The neutral O interstitial in HfTi2SnS8 (#10) (24-atom cell, μ_i = μ_i(pure element)) was studied in GAM (remark: doubtful: it includes the strain energy of another functional's geometry), where its formation energy equals -0.55 eV. Within WC, a neutral vacancy on the C sublattice (site 1 of 2) in V4C3 (#65) (supercell of 28 atoms, under vanadium-rich conditions) (remark: doubtful: it includes the strain energy of another functional's geometry) is found to have a formation energy of 0.95 eV.